DFT results

| formula | symmetry | system | method | quadrupole coupling eQVzz/h of ⁷⁵As [MHz] | net spin on the atom (in its Voronoi cell) [electrons] |
|---|---|---|---|---|---|
| zinc-blende GaAs | F-43m | Ga on As's site, charge -1, spin 1/2, about C3v symmetry, nucleus: As with 4 Ga at 2.45 to 2.46 Å, 8.09 Å from the atom with the most spin, mean of 3 alike | DD-PBE0 on HSE06 geometries | 2.74 | 0.016 |